First-principles data

With AM05, we obtain for Si4Ge3C (P-43m) a density of states within about 0.4 eV of the Fermi energy of 0.097 states/eV per atom.
Calculations on a thin (001)-oriented layer of InTaO4 (roughly 8 Å in thickness, outermost O sites occupied by Te) with PBEsol yield an IP of 4.75 eV.
Calculations on SnGe3Te4 (Cm) with MS2 yield a calculated lowest direct band-gap energy E_dir of 0.248 eV.
Calculations on CuGa2SiN4 (P-6m2) with LDA yield a density of states within about 0.4 eV of the Fermi energy of 0.167 states/eV per atom.
Calculations on Pb substituting for Bi in Mn2SbBi (P-6m2) (25% Pb) with PBEsol yield a density of states within about 0.4 eV of the Fermi energy of 0.561 states/eV per atom, a spin polarisation near the Fermi level of -8.17 %, a net magnetic moment of the simulation cell (spin only) of 27.05 μB and a highest spin moment of any atom of 3.595 μB.
Calculations on Hg substituting for Al in ScGaAlN3 (I4mm) (under -2% of biaxial strain in the (001) plane, 1 in 5) with HSE06 yield a calculated largest gap near EF of 1.244 eV, a calculated HOMO-LUMO gap of 0.150 eV and a highest spin moment of any atom of 0.133 μB.
Calculations on the neutral Se_Sn defect in a sheet of SnSe2 (36-atom supercell) with LDA yield an E_vac − E_CBM of 5.60 eV.
Calculations on the neutral V_Bi defect (next to 6 Ba and 3 Na) in NaBaBi (P31m) (27-atom host supercell, chemical potentials taken from the elemental phases) with PBEsol (remark: doubtful) yield an E_form of 3.15 eV.